Computed values

1. β-brass (CuZn) (Pm-3m), Li substituting for Zn, 1 in 16: GGA-PBEsol substitution energy 0.01 eV
2. CuCrBr₄ (P2/m), Te dopant on a Br site (Te_Br) (next to 1 Cr and 2 Cu), on 1 of 16 sublattice sites: MACE-MPA-0 (machine-learned potential) (remark: doubtful: it includes the strain energy of another functional's geometry) substitution energy 1.15 eV
3. In₂Ga₃AlN₆ (Cm), Sn dopant on an In site (Sn_In) (site 2 of 2), on 1 of 6 sublattice sites: BLYP (remark: doubtful: it includes the strain energy of another functional's geometry) substitution energy 1.33 eV
4. Hf₂CSi (Pmn2₁), Bi dopant on a Si site (Bi_Si), on 1 of 8 sublattice sites: GGA-PBEsol substitution energy 1.02 eV